{"compound": "In3AlP3Sb", "space_group": "Pmm2", "system": "+3% biaxial strain in the (100) plane", "method": "PBEsol", "remark": "doubtful: the gap is so narrow that the bands may be crossed or inverted", "calculated bandgap [eV]": 0.02}